Simulation summary

formula; space group; theory; remark; energy of mixing from Ta5Cu and Ta5Pd in the C2/m structure [meV/atom]
PdCuTa10; P-1; DFT (LDA); doubtful: it includes the strain energy of another functional's geometry; 7.046